Computed values

- underdense amorphous InGaZnO₄ of density 4.75 g/cm³, In atom (with a share of the trapped electrons; neighbours O at 2.02, 2.20 and 2.24 Å; nearest metal In at 2.77 Å; 2.14 Å from the defect) at an O vacancy holding one H (charge -1; as H on metal; the missing O was bonded to 2 In and 1 Zn; nearest metals In at 2.1 Å, In at 2.1 Å, Zn at 2.2 Å, Zn at 2.7 Å and Zn at 3.6 Å): HSE06 on r2SCAN geometries (remark: such values missed their lab check, which had only other elements; a learned potential made the glass; metals trap two of the electrons, and in HSE06 such forms are almost never as stable as charge +1) quadrupole coupling C_Q of ¹¹⁵In -444 MHz, field-gradient asymmetry η 0.67